Task: estimate the PBEsol ΔSCF on r2SCAN geometries result for the O_{i}–O_{i} complex in 4H-SiC [P6_3mc] (4H polytype, charge -2, atom: O with 1 C at 1.44 Å and 2 Si at 1.63 to 2.09 Å, part of the defect) (remark: such values missed their lab check).
Answer: O 1s BE shift referenced to the oxygen-on-carbon defect with charge +2 -2.78 eV